[hybrid DFT (HSE06)] AgRuBa₂C in P4/mmm (remark: doubtful: it includes the strain energy of another functional's geometry): heat of formation = 0.12 eV atom⁻¹
[DFT-LDA] MgYNi4 in F-43m: heat of formation = -0.43 eV atom⁻¹
[DFT-LDA] Na₂KP in Fm3̄m: heat of formation = -0.34 eV atom⁻¹
[rVV10] NiTaTi₂ in P4/mmm: heat of formation = -0.19 eV atom⁻¹
[PET-MAD-S 1.6 (machine-learned potential)] SnMg₆S₈ in Fm3̄m: heat of formation = -1.48 eV atom⁻¹
[hybrid DFT (HSE06)] Al₂GaIn₃Sb₆ in Pmm2: heat of formation = -0.24 eV atom⁻¹
[DFT (PBEsol)] InPdSr in C2/m: heat of formation = -0.61 eV atom⁻¹
[DFT (r2SCAN)] GaSnNaF₆ in P312: heat of formation = -2.74 eV atom⁻¹
[SOGGA] Pb₂Y₅O₁₂ in C2/m: heat of formation = -2.58 eV atom⁻¹
[DFT (r2SCAN)] Ba₂SeF₂ in I4/mmm: heat of formation = -3.45 eV atom⁻¹
[WC] BaMgAsF in P4/nmm (remark: doubtful: it includes the strain energy of another functional's geometry): heat of formation = -2.09 eV atom⁻¹
[DFT (PBEsol)] HfSn₂SiO₆ in R3 (remark: doubtful: it includes the strain energy of another functional's geometry): heat of formation = -2.38 eV atom⁻¹
[DFT (PBEsol)] Mg₂SO in Cmmm: heat of formation = -1.95 eV atom⁻¹
[DFT (PBEsol)] NiAu3Al8 in Pm-3m: heat of formation = -0.46 eV atom⁻¹
[DFT (PBEsol)] BeLiN in P6₃/mmc: heat of formation = -0.92 eV atom⁻¹
[PET-OMat-S (machine-learned potential)] Ag₂NiSi in I4̄m2: heat of formation = 0.16 eV atom⁻¹
[DFT (r2SCAN)] Heusler NbRu2Ga in Fm-3m: heat of formation = -0.59 eV atom⁻¹
[mBEEF] TiS in P63/mmc: heat of formation = -1.42 eV atom⁻¹; vs experiment: formation enthalpy -65 kcal/mol (298 K)
[r²SCAN+SOC] HfBaSe₃ in R3̄c (remark: doubtful: it includes the strain energy of another functional's geometry): heat of formation = -1.88 eV atom⁻¹
[MACE-MPA-0 (machine-learned potential)] ordered Ga₀.₈Al₀.₂Sb in Imm2: heat of formation = -0.16 eV atom⁻¹
[SCAN+rVV10] Lu₂Ba₂O₅ in Ima2 (remark: doubtful: it includes the strain energy of another functional's geometry): heat of formation = -3.47 eV atom⁻¹
[r²SCAN+D3(BJ)-ATM] Ba3HfZr2O9 in P-3m1: heat of formation = -3.66 eV atom⁻¹
[DFT (r2SCAN)] NaKAsH in P3m1: heat of formation = -0.44 eV atom⁻¹
[DFT-LDA] AlTi₄C₂S in P6̄m2: heat of formation = -1.11 eV atom⁻¹
[PET-MAD-S 1.6 (machine-learned potential)] Ba4N2FCl in R-3m: heat of formation = -1.82 eV atom⁻¹
[DFT (PBEsol)] BAl₃N₂P₂ in P3m1: heat of formation = -0.31 eV atom⁻¹
[r²SCAN+rVV10] Ni₃As₂O₈ in P1̄ (remark: doubtful: it includes the strain energy of another functional's geometry): heat of formation = -1.26 eV atom⁻¹; vs experiment: Ni3As2O8 (phase not stated): formation enthalpy -1849.3 kJ/mol (298.15 K)
[hybrid DFT (HSE06)] ordered CdS₀.₂Se₀.₈ in R3m: heat of formation = -0.77 eV atom⁻¹
[DFT (r2SCAN)] BeMgCd₄Se₅Te in Cm: heat of formation = -0.80 eV atom⁻¹
[PET-OMat-S (machine-learned potential)] ZnNiMg in Imma: heat of formation = -0.27 eV atom⁻¹
[DFT (r2SCAN)] Cs₂SeF₄Cl₂ in I4/m: heat of formation = -2.04 eV atom⁻¹
[DFT-LDA] In₂Zn₂MgO₆ in R3m (remark: doubtful: it includes the strain energy of another functional's geometry): heat of formation = -1.84 eV atom⁻¹